Calculated properties

ωB97X-D3(BJ) gives the gas-phase ligand exchange Pt(acac)2 + Al(CH3)3 → Pt(acac)(CH3) + Al(acac)(CH3)2 (acac: acetylacetonate) a reacting Pt-O bond length in reactant 1 of 1.99 Å, a Mayer bond index for the Pt-O bond that reacts in the first reactant of 1.21, a Hirshfeld charge of Pt in the first reactant of 0.34 e, an Al–C bond length (reacting bond, second reactant) of 1.96 Å, a Mayer bond order of the reacting Al-C bond in the second reactant of 1.05 and a Hirshfeld (stockholder) charge of aluminum in the second reactant of 0.59 e. ωB97X-D3(BJ) predicts that gaseous MoHClI4 has a dipole moment μ of 1.86 D. r²SCAN predicts that an O vacancy near the interface of Si4O5N2 on Si(001) (0.6 Å into the Si from interface 2, at a site bonded to 2 Si, Fermi level at the VBM of Si, against O2 molecules) (remark: one site in one model; a nearby site is lower; a lower state of another sort isn't counted; not checked against measurements) has a formation energy of the defect with charge q = 0 of 4.25 eV. RPBE predicts that a single Cu adatom on the Ta_0.75Ni_0.25 top layer of Ta(110) (remark: not checked against measurements; the added element's arrangement is assumed) has a lowest-barrier direction's hop activation energy of 0.437 eV and an exchange-mechanism migration barrier of the adatom at the surface of 0.678 eV.